Calculated properties

At the BLYP level, TeS (#1) (at 1.5 GPa) shows a calculated smallest direct gap of 0.607 eV.